orthorhombic intermetallic Ba₄PdCu₃ (Pmm2, #25); r2SCAN; n(Ba 5p) per atom summed over filled states 6.0; normalized first moment of the occupied Ba 5p projected density of states about EF -14.26 eV; n(Pd 4d) per atom summed over filled states 9.7; normalized first moment of the occupied Pd 4d projected density of states about EF -2.75 eV; n(Cu 3d) per atom summed over filled states 9.9; normalized first moment of the occupied Cu 3d projected density of states about EF -2.83 eV
tetragonal intermetallic BaPd₄Ag₈ (I4/mmm, #139); r2SCAN; unscreened Drude plasma energy 4.76 eV; lowest principal unscreened plasma frequency 4.68 eV; −Re(ε)/Im(ε) at a wavelength of 633 nm 0.49; solar absorptance of an opaque sample 37 %; visible transmittance T_vis at a film thickness of 10 nm 38 %; spectral extent of optical hyperbolicity 0.00 eV